Simulation summary

mBEEF predicts that Ta2Ti2Cu3 in P3m1, No. 156 (remark: doubtful: it includes the strain energy of another functional's geometry) has a formation energy of -0.02 eV per atom.

BEEF-vdW predicts that Co4Cu in R-3m, No. 166 (remark: doubtful: it includes the strain energy of another functional's geometry) has a formation energy of 0.08 eV per atom.

r2SCAN+D3(BJ) predicts that Bi4Sb2S9 in Cm, No. 8 has a formation energy of -0.41 eV per atom.

HSE gives Ni2AuIn in P4/mmm, No. 123 (remark: doubtful: it includes the strain energy of another functional's geometry) a formation energy of -0.13 eV per atom.

DFT-LDA predicts that CdI2-type silicon disulfide has a formation energy of -0.75 eV per atom. Experiment gives SiS2 (Ibam) a formation enthalpy of -250.6 kJ/mol (298 K).

PET-MAD-S 1.6 (machine-learned potential) gives V4MoGe3 in I4/mcm, No. 140 a formation energy of -0.34 eV per atom.

GGA-PBEsol predicts that monoclinic Gd2O3 in C2/m has a formation energy of -3.56 eV per atom. Experimentally, it has a formation enthalpy of -1819.6 kJ/mol (monoclinic, 298 K).

GGA-PBEsol predicts that Li7Au2 in P-31m, No. 162 has a formation energy of -0.25 eV per atom.

GGA-PBEsol predicts that In3Cu2Co2Sb3 in P3m1, No. 156 has a formation energy of -0.01 eV per atom.

r²SCAN predicts that BaWO4 (barium tungstate) in Cmcm, No. 63 has a formation energy of -2.78 eV per atom. Measurements on BaWO4 (I41/a) find a formation enthalpy of -407.7 kcal/mol, or -2.947 eV/atom (298 K).

SevenNet-l3i5 (machine-learned potential) predicts that ordered Al4.5Ga1.5N in P-3m1, No. 164 has a formation energy of -0.10 eV per atom.

MACE-MPA-0 (machine-learned potential) predicts that Sc4SiO8 in C2/m, No. 12 has a formation energy of -3.37 eV per atom.